Simulation summary

With rev-vdW-DF2, we obtain for an ordered monolayer of the thiol C12H26S (R-SH → RS* + H*, R = dodecyl, H* on a surface anion) on bare tetragonal SrTiO3(001), SrO-ended (packing density 3.3 molecules/nm², 1 per supercell) (remark: this kind of calculation missed its lab check) a monolayer thickness d between the uppermost atoms of the uncoated substrate and of the molecules, neglecting H of 11.3 Å.

With rev-vdW-DF2, we obtain for Nb_3 cluster supported on a MoSe2 monolayer (unreacted with the surface) (remark: the same calculation in r2SCAN+rVV10 missed its lab check; the program warned about an electronic state; the heaped form may be barely stable, or a saddle) a total energy difference, heaped or upright configuration minus flat-lying configuration of 1.24 eV.

Calculations on the gas-phase dissociation LaH(NMe2)2 → LaH(NMe2) + NMe2 with r2SCAN-D4//ωB97X-D3(BJ) (remark: not checked against measurements) yield a bond dissociation energy (BDE) at 0 K of 3.33 eV.

With rev-vdW-DF2, we obtain for the band of the O-H stretch of weakly hydrogen-bonded OH bonded to Si (the higher in wavenumber of 2 such; 2 modes per cell) at the reacting site before the step Hf-O-H* + HfCl4 → Hf-O-HfCl3* + HCl (earlier: HfCl4 binds at O-H and loses Cl as HCl, then H2O replaces the grafted group's Cl with OH, releasing HCl (three times)) on SiO2(101) (α-cristobalite, 4.9 single silanols/nm²) (in-plane cell area of 1.6 nm²) an avg. bond length (stretching bonds) of 0.976 Å.

Calculations on the etch step (*Ge)GeBr3 + H(g) → *Ge• + GeHBr3(g) (H• breaking the last Ge-Ge back bond) on Ge(111), with one H on each top Ge atom (1.25 nm² cell) with HSE06-D3(BJ)//r2SCAN+rVV10 with a ωB97M-V cluster correction (remark: r2SCAN+rVV10 missed its lab check on barriers; no saddle was found; semilocal DFT tends to lower or remove radicals' barriers) yield an E_a,overall (largest rise from any state to a later one, incl. desorption) of 0.55 eV.

With PBEsol, we obtain for cleavage fracture on a (0001) plane decorated with Au_Co substitutional defects in hexagonal Co (P63/mmc) (gold sheet concentration 4.78/nm², equivalent to 1 in every 4 primitive planar cells, neutral supercell, split at an interlayer distance of 1.98 Å and then relaxed, Au on the exposed face) a vacuum work function (of the face with Au) of 5.3 eV.

Calculations on an O atom (in C11H10Co2O5; bonded to C) of the adsorbed product of the step CCTBA → CO* + C11H10Co2O5* (CCTBA dissociates at its Co-C bond) on clean Mo(110) surface (coverage = 0.89/nm2) with RPBE ΔSCF on r2SCAN+rVV10 geometries (remark: not checked against measurements; the product may have lower forms; a charge-transfer final state, so the main line may lie higher) yield a ΔE_B(O 1s) + Φ(adsorbate-free surface), relative to gaseous Co2(CO)6(HC≡CtBu), O bonded to C of -2.21 eV.

Calculations on chd adsorbed on Ru(0001) precovered with 0.6 cymene per nm² (1.59 nm² cell, chd: 1,3-cyclohexadiene, cymene: p-cymene) with rev-vdW-DF2 yield a net atoms-in-molecules (AIM) charge of the adsorbate of -0.37 e, a ΔΦ (after minus before adsorption) of -0.45 eV and a top harmonic vibrational frequency of the adsorbed species of 3039 cm⁻¹.

Calculations on the protolytic elimination of HBr from MoO2BrF + HF to form MoO2F2 in the gas phase with ωB97M-V//ωB97X-D3(BJ) (remark: this method missed its lab check on activation energies) yield a singlet TS enthalpy relative to isolated reactants (T = 298 K) of 41.3 kJ mol⁻¹.

Calculations on an interstitial fluorine atom at a ⟨100⟩-type edge dislocation in cubic Ta (Im-3m) (Burgers vector b = ⟨100⟩, ξ = ⟨011⟩, glide on (011), linear defect density of 1 per 9.3 Å) with PBEsol (remark: the same calculation in r2SCAN missed its lab check) yield a binding energy to the dislocation (positive = attractive) of 1.79 eV.

With r2SCAN+rVV10//rev-vdW-DF2, we obtain for the reaction Ru(CH3C(O)CHC(CH2)O)(acac)* → Ru(acac)* + CH3C(O)CHC(CH2)O* on Al/Ru-terminated RuAl(110) (acac: acetylacetonate) (remark: the same calculation in rev-vdW-DF2 missed its lab check; DFT didn't follow the whole path; the slab's lower magnetic state isn't used) a reaction barrier measured from the adsorbed reactant of 1.46 eV.

With r²SCAN, we obtain for TaAl3 (I4/mmm) (D022 structure, in compression along [110], other stresses relaxed) a transverse strain ε_[001] under an applied compressive strain of 12% of 2.2 %.

With r2SCAN on HSE06 geometries, we obtain for a Fe-on-Ga substitution next to a Si-on-Ga substitution in beta-Ga2O3 (C2/m) (charge +1, spin 5/2, on the Ga site with 4 O at a mean 1.84 Å and the Ga site with 6 O at a mean 2.00 Å, about Cs symmetry, nucleus: O with 2 Ga at 1.83 to 1.94 Å and 1 Fe at 1.95 Å, 1.95 Å from the atom with the most spin, mean of 2 alike) (remark: in a test radical the isotropic part was over 25% off the all-electron value) an a_iso(¹⁷O) of -15.5 MHz and an electron–nuclear dipolar coupling constant T for ¹⁷O (A∥ = A_iso + 2T) of -2.58 MHz.

With HSE06 on r2SCAN geometries, we obtain for a Ga atom (bonded to 4 O; 3.71 Å from the defect) at an O vacancy (charge +2; the missing O was bonded to 3 Ga; nearest metals Ga at 2.0 Å, Ga at 2.5 Å, Ga at 3.1 Å, Ga at 3.5 Å and Ga at 3.5 Å) in amorphous GaZnO_x (Ga/Zn = 2/1) (remark: such values missed their lab check; a learned potential made the glass; the sign means little, as η is near 1) a ⁷¹Ga NMR quadrupolar coupling parameter C_Q of 11.1 MHz.

Calculations on a Ga atom (bonded to 4 O at 1.83 to 1.88 Å) (the lower in coupling of 2 such) in amorphous InGaO_x (In/Ga = 1/1) (defect-free, melt-quenched sample 6) with LAK on r2SCAN geometries (remark: such values missed their lab check; a learned potential made the glass) yield a ⁷¹Ga NMR quadrupolar coupling parameter C_Q of 21.9 MHz.

Calculations on bare ZrO2(001) (monoclinic, rearranged, 5.6 O replaced per nm², 2 F added per O removed) (surface area of 1.07 nm² per cell) with r2SCAN+rVV10 yield an E_HOMO of the slab's top half (vs. vacuum level) of -8.94 eV and a lowest empty level of the top half of the slab, measured from vacuum of -4.31 eV.

With r2SCAN on HSE06 geometries, we obtain for a Li-on-Ga substitution next to H at an interstitial site in wurtzite GaN (P63mc) (charge 0, spin 1/2, about Cs symmetry, nucleus: Ga with 4 N at 1.93 to 1.98 Å and 1 Li at 2.69 Å, 1.98 Å from the atom with the most spin) a ⁶⁹Ga quadrupole coupling constant of 17.0 MHz and a Voronoi atomic spin population ρ of -0.005 electrons.

Calculations on a C-on-O substitution in HfZrO4 (Pc) (O site, 2 Hf + 2 Zr neighbours at a mean 2.19 Å, net moment 0 μB at charge +4 and 1 μB at charge +3, metastable form at charge +4) with HSE06 (remark: it has rearranged away from the named sites; such values missed their lab check) yield an emission linewidth at 0 K for electron capture by the +4 charge state of 0.55 eV.

Calculations on La dissolved in hexagonal VN (P-6m2) (chemical potentials bounded by the elemental phases or spontaneous vacancy formation, competing compounds not considered) with optB86b-vdW on r2SCAN geometries (remark: the same calculation in r2SCAN missed its lab check; this route is in doubt) yield an activation energy for V-vacancy-mediated diffusion at equilibrium under V-rich conditions, referenced to the most stable site of 5.96 eV and an equilibrium E_a for V-vacancy-assisted diffusion from the ground-state site, N-rich of 3.23 eV.

With binary-encounter-Bethe (BEB) theory on G0W0 levels//ωB97X-D3(BJ), we obtain for gaseous LaCl3(NCMe) (name: (acetonitrile)trichlorolanthanum) (remark: not checked against measurements) an electron-impact ionisation rate coefficient for Maxwellian electrons at kT = 2 eV of 6.7e-16 m³/s, an electron-impact ionisation rate coefficient for Maxwellian electrons at kT = 3 eV of 5.5e-15 m³/s, an electron-impact ionisation rate coefficient for Maxwellian electrons at kT = 5 eV of 3.5e-14 m³/s and an electron-impact ionisation rate coefficient for Maxwellian electrons at kT = 10 eV of 1.7e-13 m³/s.

Calculations on Y replacing Zn at the 180° (21-30) DW in wurtzite-phase ZnO (IDB* wall with one kink per 2.5 unit cells, moving by kink propagation, q = +1, wall area per defect 89 Å²) with r2SCAN on r2SCAN+rVV10 geometries (remark: not checked against measurements) yield a domain-wall propagation barrier in the absence of the defect, at equal wall area of 0.486 eV.

Calculations on the reaction HF(g) → F(surface) + 1/2 H2(g) on F-adsorbed W(100) (θ = 7.5 F/nm², initially adsorbate-free surface) (surface area of 0.80 nm² per cell) with rev-vdW-DF2//r2SCAN+rVV10 (remark: r2SCAN+rVV10 missed its lab check; r2SCAN+rVV10's magnetism here may be an artefact) yield an average reaction energy from zero to this coverage of -1.79 eV.

Calculations on an extra Pt atom in amorphous Hf41Si11N48 (relaxed from the largest voids, mean over sites) with r²SCAN (remark: a learned potential made the glass) yield a Q_B(Pt), relaxed site of -1.51 e, a V_B(Pt), relaxed site of 26.0 Å^3, a magnetic moment of Pt at rest of 0 Bohr magnetons and a shortest interatomic distance from Pt after relaxation of 2.26 Å.

Calculations on an O atom (bonded to 2 In and 1 Ga; to 3 In and 1 Ga without the defect; 3.95 Å from the defect) at an O vacancy with one H 2.6 Å away (charge -1; as H on metal; the missing O was bonded to 2 In and 1 Ga; the metals nearest to the vacant site are In at 1.4 Å, In at 1.9 Å, Ga at 2.2 Å, In at 3.4 Å and In at 3.4 Å) in amorphous InGaO_x (In/Ga = 2/1) with HSE06 on r2SCAN geometries (remark: such values missed their lab check; a learned potential made the glass; metals trap two of the electrons, and in HSE06 such forms are almost never as stable as charge +1; the sign means little, as η is near 1) yield an electric quadrupole coupling constant C_Q of the O-17 nucleus of 2.41 MHz.